1. Al<sub>2</sub>AsP (P4/mmm): PET-OMat-S (machine-learned potential) polycrystalline shear modulus in the Voigt-Reuss-Hill approximation 45.64 GPa, Young's modulus E in the Hill approximation 118.3 GPa, ΔE<sub>mix</sub> vs. Fm-3m AlAs and Fm-3m AlP 18.54 meV/atom, Voigt-Reuss-Hill Poisson ratio ν<sub>VRH</sub> 0.296, polycrystalline longitudinal elastic wave velocity v<sub>l</sub> 6.448 km/s, transverse sound velocity v<sub>t</sub> of the polycrystalline aggregate 3.471 km/s
2. InGaAl2P3As (Pmm2): GFN1-xTB (tight binding) polycrystalline shear modulus in the Voigt-Reuss-Hill approximation 31.49 GPa, Young's modulus E in the Hill approximation 82.07 GPa, ΔE<sub>mix</sub> vs. Pmm2 Ga<sub>2</sub>Al<sub>2</sub>P<sub>3</sub>As and Pmm2 In<sub>2</sub>Al<sub>2</sub>P<sub>3</sub>As -47.45 meV/atom
3. CuAgO (Cmme): MACE-MPA-0 (machine-learned potential) polycrystalline shear modulus in the Voigt-Reuss-Hill approximation 3.98 GPa, Young's modulus E in the Hill approximation 11.72 GPa, Voigt-Reuss-Hill Poisson ratio ν<sub>VRH</sub> 0.472, polycrystalline longitudinal elastic wave velocity v<sub>l</sub> 3.390 km/s, transverse sound velocity v<sub>t</sub> of the polycrystalline aggregate 0.778 km/s, θ<sub>D</sub> from elastic constants 105.5 K
4. W<sub>3</sub>SiC<sub>4</sub> (P-43m): PET-OMat-S (machine-learned potential) polycrystalline shear modulus in the Voigt-Reuss-Hill approximation 44.89 GPa, Young's modulus E in the Hill approximation 126.6 GPa, highest zone-center phonon frequency of the computed cell 726.2 cm^-1, ΔE<sub>mix</sub> vs. F-43m SiC and F-43m WC 169.9 meV/atom, Voigt-Reuss-Hill Poisson ratio ν<sub>VRH</sub> 0.410, polycrystalline longitudinal elastic wave velocity v<sub>l</sub> 5.305 km/s
5. Sn3Si5Ge4 (P31m): MACE-MPA-0 (machine-learned potential) polycrystalline shear modulus in the Voigt-Reuss-Hill approximation 31.62 GPa, Young's modulus E in the Hill approximation 81.86 GPa, highest zone-center phonon frequency of the computed cell 321.3 cm^-1, ΔE<sub>mix</sub> vs. P3m1 SnGe<sub>3</sub> and P3m1 SnSi<sub>3</sub> 13.71 meV/atom, Voigt-Reuss-Hill Poisson ratio ν<sub>VRH</sub> 0.294, estimated Vickers hardness (empirical correlation) 4.775 GPa
6. InAl<sub>2</sub>GaO<sub>6</sub> (R3): DFT (PBE) polycrystalline shear modulus in the Voigt-Reuss-Hill approximation 100.9 GPa, Young's modulus E in the Hill approximation 257.5 GPa, C<sub>11</sub> 370.2 GPa, C<sub>12</sub> 151.7 GPa, C<sub>13</sub> 97.23 GPa, C<sub>33</sub> 308.3 GPa
7. CdTl<sub>3</sub>InAs<sub>4</sub>Se (R3m): MACE-MPA-0+D3(BJ) (machine-learned potential) polycrystalline shear modulus in the Voigt-Reuss-Hill approximation 11.51 GPa, Young's modulus E in the Hill approximation 32.12 GPa, C<sub>11</sub> 71.63 GPa, C<sub>12</sub> 44.53 GPa, C<sub>13</sub> 38.74 GPa, C<sub>33</sub> 72.61 GPa
8. Hf<sub>4</sub>ZrSe<sub>10</sub> (P-3m1): PET-OMat-S+D3(BJ) (machine-learned potential) polycrystalline shear modulus in the Voigt-Reuss-Hill approximation 28.80 GPa, Young's modulus E in the Hill approximation 69.72 GPa, C<sub>11</sub> 121.0 GPa, C<sub>12</sub> 26.73 GPa, C<sub>13</sub> 12.11 GPa, C<sub>33</sub> 51.81 GPa
9. Sc<sub>2</sub>In<sub>3</sub>AlN<sub>6</sub> (P2/m): PET-OMat-S+D3(BJ) (machine-learned potential) polycrystalline shear modulus in the Voigt-Reuss-Hill approximation 110.4 GPa, Young's modulus E in the Hill approximation 275.9 GPa, highest zone-center phonon frequency of the computed cell 641.2 cm^-1, ΔE<sub>mix</sub> vs. P2/m Sc<sub>5</sub>AlN<sub>6</sub> and P2/m In<sub>5</sub>AlN<sub>6</sub> 50.33 meV/atom, Voigt-Reuss-Hill Poisson ratio ν<sub>VRH</sub> 0.250, polycrystalline longitudinal elastic wave velocity v<sub>l</sub> 7.115 km/s
10. InGaSb2 (P3m1): PET-OMat-S+D3(BJ) (machine-learned potential) polycrystalline shear modulus in the Voigt-Reuss-Hill approximation 20.45 GPa, Young's modulus E in the Hill approximation 52.93 GPa, C<sub>11</sub> 70.99 GPa, C<sub>12</sub> 31.85 GPa, C<sub>13</sub> 22.93 GPa, C<sub>33</sub> 88.43 GPa
11. SnGeSe<sub>3</sub>S (P1): PET-OMat-S (machine-learned potential) polycrystalline shear modulus in the Voigt-Reuss-Hill approximation 7.79 GPa, Young's modulus E in the Hill approximation 19.21 GPa, highest zone-center phonon frequency of the computed cell 347.0 cm^-1, ΔE<sub>mix</sub> vs. I-4 SnGeS<sub>4</sub> and I-4 SnGeSe<sub>4</sub> 1.635 meV/atom
12. Li<sub>4</sub>La<sub>4</sub>SiGe<sub>5</sub> (Cm): PET-MAD-S 1.6 (machine-learned potential) polycrystalline shear modulus in the Voigt-Reuss-Hill approximation 38.74 GPa, Young's modulus E in the Hill approximation 94.74 GPa, highest zone-center phonon frequency of the computed cell 424.3 cm^-1, ΔE<sub>mix</sub> vs. Cmcm Li<sub>2</sub>La<sub>2</sub>Ge<sub>3</sub> and Cmcm Li<sub>2</sub>La<sub>2</sub>Si<sub>3</sub> -6.541 meV/atom, Voigt-Reuss-Hill Poisson ratio ν<sub>VRH</sub> 0.223, polycrystalline longitudinal elastic wave velocity v<sub>l</sub> 4.512 km/s